Calculated properties

Compound & Symmetry & Method & Net magnetic moment [μB/atom] \\
\hline
Y$_{3}$N$_{2}$F$_{2}$ & R$\bar{3}$m, #166 & r2SCAN+rVV10 & 0.00 \\